Simulation summary

When orthorhombic Sn2OIF (#37) is calculated with DFT (r2SCAN), the volume is 22.5 Å³ per atom. We ran DFT (r2SCAN) on Cu2BeO2 (I4/mmm) and found that its volume is 12.9 Å³ per atom.